First-principles data

| compound | case | functional | remark | bond length d(O-Ge) [Å] | bond length between surface O and adsorbate Si [Å] |
|---|---|---|---|---|---|
| Ge(100)-(2×1), with one OH and one H on each dimer, and every OH on the same side of the row | surface O atom (bonded to Ge, and to Si of the adsorbate; 0.1 Å above the adsorbate-free surface's top heavy atom) beside the adsorbed product of the step O-H* + SiCl4 → O-SiCl3* + HCl, coverage 0.78 per nm² | r²SCAN+rVV10 | the product may have lower forms | 1.83 | 1.59 |